Computed values

When La2FeSnS6 (Fm-3m) is calculated with HSEsol, the magnetic moment is 0.4 μB per atom.
We ran DFT (PBEsol) on ordered Al0.5In1.5O3 (R-3) (remark: doubtful: it includes the strain energy of another functional's geometry) and found that its formation energy per atom is -1.9 eV/atom.
We ran SevenNet-l3i5 (machine-learned potential) on HfTaNbN3 (I4mm) (remark: doubtful: it relaxed to a cell whose proportions differ from the given one's by over 8%) and found that its V/N is 12 Å3/atom.
When a two-dimensional crystal of GeSe (uniaxial strain of +0.8% parallel to the shortest primitive vector) is calculated with HSE06@PBE, the electron affinity χ is 3.2 eV.
We ran revTPSS on In3AlN2Sb2 (Cmm2) and found that its calculated band-gap energy is 0.0 eV.
When SrAgSF (P4/nmm) (ε_[001] = -2.4%, uniaxial) is calculated with HSE06@PBE, the calculated band-gap energy is 2.4 eV.
When Sn2GeC (P-4m2) is calculated with SevenNet-0 (machine-learned potential) (remark: doubtful: it relaxed to a cell whose proportions differ from the given one's by over 8%), the minimum optical phonon frequency ω_min at the Γ point (imaginary modes negative) is 75.75 cm⁻¹.
When ZrSSe (P2_1/m) is calculated with HSE06@PBE, the calculated smallest valence-to-conduction band gap at the same k-point is 1.399 eV.